Calculated properties

Q: What does r²SCAN+rVV10 give for the band of the antisymmetric N-C stretch of CH3 bonded to N (mixed with the rock of CH3 bonded to N; the higher in wavenumber of 2 such; one mode per cell) at the reacting site after the step O-SiMe3* + ZrCp(NMe2)3 → O-Zr(C5H5)(NMe2)2* + SiMe3(NMe2) (earlier: SiMe3(NMe2) binds at O-H and loses NMe2 as HNMe2) on α-cristobalite SiO2(101) with 4.9 single silanols per nm² (1.6 nm² cell) (remark: the product may have lower forms)?
A: The mean bond length ⟨r⟩ of the stretching bonds is 1.448 Å, the k∥ (Cartesian, interatomic, along the bond) is 20.2 eV/Å² and the share of the assigned vibration in the band is 75 %.